Calculated properties

| Formula | Space group | Functional | (ρλ)_ab [10⁻¹⁶ Ω m²] | ρλ product along [001] [10⁻¹⁶ Ω m²] | Polycrystalline Poisson's ratio ν (Hill average) |
|---|---|---|---|---|---|
| InCuAg2 | I-4m2, #119 | DFT-PBEsol | 8.392 | 8.441 | 0.396 |